Simulation summary

amorphous indium gallium oxide with an atomic In:Ga ratio of 1:5, Ga atom (bonded to 5 O; to 6 O without the defect; 2.26 Å from the defect) at an O vacancy (charge 0; the missing O was bonded to 4 Ga; nearest metals Ga at 1.3 Å, Ga at 1.6 Å, Ga at 2.3 Å, Ga at 2.3 Å and Ga at 3.4 Å)
functional: HSE06 on r²SCAN geometries
remark: such values missed their lab check; a learned potential made the glass
C_Q(⁷¹Ga): 20.7 MHz

amorphous Al2O3 with 7.2 OH per nm², Cl atom (bonded to Si; Cl-Si 2.06 Å; one of 2 alike) of intact adsorbed SiCl4, coverage 0.90 per nm²
functional: HSE06 ΔSCF on r²SCAN+rVV10 geometries
remark: its lab check passed, but had no case like this; one small patch, and a learned potential made the glass; the surface is metastable, as it has a lower form; a bond of the surface opens
Cl 2p3/2 BE (vs. E_vac of the adsorbate-free surface, one-point calibration to experiment): 204.61 eV

amorphous gallium zinc oxide with an atomic Ga:Zn ratio of 1:5, O atom (neighbours Zn at 1.98 Å (which has 3 O), Zn at 1.99 Å (4 O), Zn at 2.01 Å (4 O), Zn at 2.07 Å (4 O); 2.41 Å from the defect) at an O vacancy holding two H (charge +1; as two H on metals; the missing O was bonded to 2 Ga and 1 Zn; nearest metals Ga at 1.7 Å, Zn at 1.8 Å, Ga at 2.9 Å, Zn at 3.5 Å and Zn at 3.5 Å)
functional: r2SCAN
remark: a learned potential made the glass; this form is never the stable one in HSE06
site-projected s spin magnetisation (PAW sphere): 0.004 electrons
atomic p spin population (PAW sphere): 0.116 electrons

a-SiCN:H with 39 at.% H (modeled as Si36N22C28H54), reaction Si-C + CH3OH → Si-OCH3 + H-C of one molecule with one Si-C bond, mean over 3 typical bonds
functional: r²SCAN on r²SCAN+rVV10 geometries
remark: barely checked against measurements; the glass is a bond-switching model; probably about 0.2 eV too low, to judge by coupled cluster on molecules; many such bonds gave no path
energy of the activated complex relative to the free gas and the bare glass: 2.91 eV
barrier to reaction from the molecule's energetically most favourable state beside the bond: 3.15 eV

electron-induced heterolysis Al(CF3)Cl2 → AlCl2⁺ + CF3⁻ in the gas phase
functional: B2GP-PLYP-D3(BJ)//ωB97X-D3(BJ)
remark: not checked against measurements
thermodynamic threshold (T = 0 K): 9.34 eV

gas-phase bond fission of GeF2 yielding GeF + F
functional: B2GP-PLYP-D3(BJ)//ωB97X-D3(BJ)
remark: not checked against measurements
bond cleavage energy at 0 K: 5.63 eV

bare monoclinic ZrO2(-111), C atom (in CHO2; bonded to H and 2 O) of reacted HCOOH (split into CHO2 (on Zr) and H (on O)), coverage 0.75 per nm²
functional: r²SCAN ΔSCF on r²SCAN+rVV10 geometries
remark: its lab check passed, but had no case like this; other products may be lower; less sure, as electrons probably drifted into a level that the hole pulls down
C 1s BE (vs. E_vac of the adsorbate-free surface, one-point calibration to experiment): 293.95 eV

uncovered Cu(111) surface, etch step HBr(g) → Br (on 3 Cu) + H (on 3 Cu) (HBr breaking its H-Br bond), 0.88 nm² cell
functional: rev-vdW-DF2//r²SCAN+rVV10
remark: not checked against measurements
adsorption energy of the unreacted molecule (negative = exothermic): -0.21 eV
reaction energy relative to the separated reactants: -1.55 eV